Computed values

formula & system & functional & remark & result \\
\hline
N on O's site with added F near the interface of amorphous Al2O3 on amorphous InGaZnO4 & 2.5 Å into the amorphous InGaZnO4 from interface 1 & hybrid DFT (HSE06) & one site in one model; includes a wider rearrangement of the stack; its depth differs with its charge; not checked against measurements & Eb(F) at EF = EV of a-InGaZnO4 (vs. free F atom, Eb > 0 means bound) 1.34 eV; binding energy Eb referenced to an isolated F atom, positive for a bound state, for the Fermi level at the middle of the amorphous InGaZnO4 band gap 2.78 eV \\
Al on Ga's site with added F near the interface of amorphous SiO2 on amorphous InGaZnO4 (model 2) & in the amorphous InGaZnO4, 2.3 Å away from interface 1 & DFT (r2SCAN) & one site in one model; the passivant doesn't stay bonded at the defect; not checked against measurements & binding energy Eb referenced to an isolated F atom, positive for a bound state, for the Fermi level at the middle of the amorphous InGaZnO4 band gap 3.24 eV; binding energy of F relative to a free F atom (positive if bound), Fermi level at the CBM of amorphous InGaZnO4 4.00 eV \\